O vacancy near the amorphous SiO2/amorphous InGaZnO4 interface (model 2) (1.8 Å into the amorphous SiO2 from interface 1, total charge 0, reaction: Si-Si + H2 → Si-H + H-Si) was studied in DFT-r2SCAN (remark: one path at one site in one model; not checked against measurements), where its initial-state energy, E_IS, with the lone neutral site and H2 in the gas phase as the energy zero equals 0.09 eV, its apparent reaction barrier measured from the isolated neutral site and gaseous H2 equals 1.65 eV and its energy of the final state with respect to the neutral site plus free H2 equals -1.73 eV.